r²SCAN run on 4H-SiC (P63mc), B on C's site next to interstitial O, 4H polytype, charge +1, Cs symmetry, local vibrational mode: the highest of 4, mainly a stretch of O-B finished: harmonic ¹⁶O → ¹⁸O isotope shift for the defect O atom = -24.3 cm-1, ¹¹B→¹⁰B isotope shift of the harmonic frequency for the defect's B atom = 36.6 cm-1
r²SCAN run on diamond cubic Si (Fd-3m), C on Si's site next to interstitial Cr, charge 0, Cs symmetry, local vibrational mode: the 2nd highest of 2 found about its light atoms (remark: further local modes may be missing) finished: Δω_harm (¹²C→¹³C at defect C) = -19.1 cm-1